Calculated properties

r²SCAN predicts that rhombohedral DyZrN₂ (R-3m) has an E_f of -2.00 eV/atom.
r2SCAN+rVV10 gives tetragonal AgCuMgSiTe₄ (I-4) an E_f of -0.30 eV/atom.
r2SCAN+rVV10 predicts that Sc6Sb5Se (C2/m) has an E_f of -1.25 eV/atom.
r²SCAN predicts that hexagonal NaHg₃ (P6₃/mmc) has an E_f of -0.22 eV/atom.
HSE06 gives Tm2TeO6 (P42/mnm) an E_f of -2.62 eV/atom.
r²SCAN predicts that orthorhombic Y₅Si₄ (Pnma) has an E_f of -0.84 eV/atom.
r²SCAN predicts that monoclinic Co₁₅GeB₁₆ (Cm) has an E_f of -0.16 eV/atom.
r2SCAN+rVV10 gives rhombohedral BiSb₃Te₃ (R3m) an E_f of -0.13 eV/atom.
r²SCAN predicts that Mg31Ru32PbP32 (Cm) has an E_f of -0.67 eV/atom.
r2SCAN+rVV10 predicts that monoclinic ordered RuSe₀.₅S₁.₅ (P2₁) has an E_f of -0.67 eV/atom.
r²SCAN gives cubic Hf₂Mn (Fd-3m) (spin-restricted) an E_f of 0.07 eV/atom.
As measured, In2O3 (Ia-3) has a formation enthalpy of -926 kJ/mol (bixbyite). r²SCAN predicts that bixbyite indium(III) oxide (Ia-3) has an E_f of -1.85 eV/atom.
r²SCAN gives orthorhombic Ba₈Sr₂Au₃RhO₁₆ (Pmm2) an E_f of -2.13 eV/atom.
r²SCAN gives monoclinic W₃Al₂Si₄ (C2) an E_f of -0.27 eV/atom.
r2SCANh predicts that AgCuHgSnTe4 (I-4) has an E_f of -0.23 eV/atom.
r²SCAN gives orthorhombic Ba₂PtSi₃ (Fmmm) an E_f of -0.75 eV/atom.